Computed values

Crystal  Case  Functional  Remark  Result
otherwise bare Si0.5Ge0.5(001)-2×1 surface, biaxially strained by −2.0% to match the in-plane lattice of Si  reaction GeH2* → GeH* + H* (decomposition of an adsorbed fragment; the group's H moves to a surface Si atom that is two bonds from its site) bridging the two atoms of one dimer (Si and Si), surface cell area 2.36 nm²  transition-state theory on r²SCAN+rVV10  this method missed its lab check on barriers; one random arrangement of the alloy; the path was followed in a higher electronic state  common logarithm of the reaction rate constant over the barrier (s⁻¹) at T = 400 °C 7.8
H-covered Ge(111) with one adatom bound to each topmost Ge  etch step (*Ge)3Ge(OH) + H2O(g) + H2O(g) → (*Ge)2Ge(OH)2 + *GeH + H2O(g) (H2O breaking the Ge-Ge back bond, with a second H2O as the proton's relay), 1.25 nm² supercell  transition-state theory on rev-vdW-DF2//r²SCAN+rVV10  r2SCAN+rVV10 missed its lab check on barriers  base-10 logarithm of the first-order rate constant in s⁻¹ for reaction of the adsorbed reactant at 25 °C -28.9; base-10 logarithm of the first-order rate constant in s⁻¹ for reaction of the adsorbed reactant at 250 °C -11.8; base-10 logarithm of the first-order rate constant in s⁻¹ for reaction of the adsorbed reactant at 600 °C -2.6